DFT results

the study of a defect (r2SCAN, against HSE06's band edges) run on MgZn7O8 [P3m1], Au on Zn's site finished: defect formation energy for a midgap Fermi level, minimized over the allowed atomic chemical potentials = 2.90 eV
the study of a defect (r2SCAN, against HSE06's band edges) run on MgB9N [R-3m, rhombohedral], H interstitial (H_i) finished: defect formation energy for a midgap Fermi level, minimized over the allowed atomic chemical potentials = 2.14 eV
the study of a defect (r2SCAN, against HSE06's band edges) run on pyrochlore Sc2Si2O7 [Fd-3m], interstitial Mn finished: defect formation energy for a midgap Fermi level, minimized over the allowed atomic chemical potentials = 3.96 eV, interstitial E_f at E_F = E_g/2 (elemental chemical potential) = 3.96 eV
the study of a defect (r2SCAN, against HSE06's band edges) run on LaNb7O12 [P21/c, monoclinic], Co interstitial (Co_i) finished: defect formation energy for a midgap Fermi level, minimized over the allowed atomic chemical potentials = 1.71 eV, interstitial E_f at E_F = E_g/2 (elemental chemical potential) = 1.71 eV
the study of a defect (r2SCAN, against HSE06's band edges) run on BaSn3O4 [P-62c, hexagonal], Fe interstitial (Fe_i) finished: defect formation energy for a midgap Fermi level, minimized over the allowed atomic chemical potentials = 2.42 eV, interstitial E_f at E_F = E_g/2 (elemental chemical potential) = 2.34 eV
the study of a defect (r2SCAN+rVV10, against HSE06's band edges) run on C6H4B2N2SeCl6 [C2/c], S on Cl's site finished: defect formation energy for a midgap Fermi level, minimized over the allowed atomic chemical potentials = 1.76 eV
the study of a defect (r2SCAN+rVV10, against HSE06's band edges, with one trapped carrier's self-interaction removed) run on ordered Cd0.75Zn0.25Te [I-42m, tetragonal], substitutional Bi on the Te site (BiTe) finished: defect formation energy for a midgap Fermi level, minimized over the allowed atomic chemical potentials = 0.95 eV, ΔH_f of the defect at E_F = E_VBM + E_g/2 on its energetically preferred site, in its most favorable growth limit = 0.95 eV
the study of a defect (r2SCAN, against HSE06's band edges) run on Sr3Ga2O6 [I4/mmm, tetragonal], substitutional Cu on the Sr site (CuSr) finished: defect formation energy for a midgap Fermi level, minimized over the allowed atomic chemical potentials = 2.33 eV
the study of a defect (r2SCAN, against HSE06's band edges) run on Cu2HgSnSe3S [Cm, monoclinic], Na interstitial (Na_i) finished: defect formation energy for a midgap Fermi level, minimized over the allowed atomic chemical potentials = 0.92 eV, interstitial E_f at E_F = E_g/2 (elemental chemical potential) = -0.93 eV
the study of a defect (r2SCAN+rVV10, against HSE06's band edges) run on PbSnTe2 [P4/mmm], interstitial N finished: defect formation energy for a midgap Fermi level, minimized over the allowed atomic chemical potentials = 2.38 eV, interstitial E_f at E_F = E_g/2 (elemental chemical potential) = 1.35 eV
the study of a defect (r2SCAN, against HSE06's band edges) run on Cu2CdGeTeS3 [Cm, monoclinic], substitutional Sb on the S site (SbS) finished: defect formation energy for a midgap Fermi level, minimized over the allowed atomic chemical potentials = 1.46 eV, ΔH_f of the defect at E_F = E_VBM + E_g/2 on its energetically preferred site, in its most favorable growth limit = 1.46 eV
the study of a defect (r2SCAN, against HSE06's band edges) run on AlTaO4 [Pbcn], interstitial Fe finished: defect formation energy for a midgap Fermi level, minimized over the allowed atomic chemical potentials = 0.61 eV, interstitial E_f at E_F = E_g/2 (elemental chemical potential) = 0.61 eV
the study of a defect (r2SCAN+rVV10, against HSE06's band edges) run on TiNF (titanium nitride fluoride) [Pmmn, orthorhombic], substitutional Mn on the Ti site (MnTi) finished: defect formation energy for a midgap Fermi level, minimized over the allowed atomic chemical potentials = 1.38 eV
the study of a defect (r2SCAN+rVV10, against HSE06's band edges) run on Ag2GeTe2S [Cmc21], interstitial Li finished: defect formation energy for a midgap Fermi level, minimized over the allowed atomic chemical potentials = 0.88 eV, interstitial E_f at E_F = E_g/2 (elemental chemical potential) = -1.34 eV
the study of a defect (r2SCAN, against HSE06's band edges) run on La3Sc5O12 [Ia-3d], Cu on Sc's site finished: defect formation energy for a midgap Fermi level, minimized over the allowed atomic chemical potentials = 0.26 eV
the study of a defect (r2SCAN, against HSE06's band edges) run on YBiO3 [R3c, rhombohedral], Ni interstitial (Ni_i) finished: defect formation energy for a midgap Fermi level, minimized over the allowed atomic chemical potentials = 1.69 eV, interstitial E_f at E_F = E_g/2 (elemental chemical potential) = 1.56 eV